Calculated properties

* ScSbSe3, two-dimensional (2D) nanosheet, +0.8% biaxial strain in its plane: r²SCAN hole mass (harmonic mean over directions) 0.419 m_e, energy relative to the unstrained cell 1.015 meV/atom, mean in-plane stress, positive in tension 0.821 N/m
* orthorhombic MgZnHfO4 (#74): r²SCAN (remark: doubtful) hole mass (harmonic mean over directions) 1.261 m_e
* monoclinic Dy2Si2O7 (#12): HSE12 hole mass (harmonic mean over directions) 1.527 m_e, largest spin moment on one atom 4.939 μB
* LiNbO3-type MgTiO3 (R3c): MGGAC hole mass (harmonic mean over directions) 1.984 m_e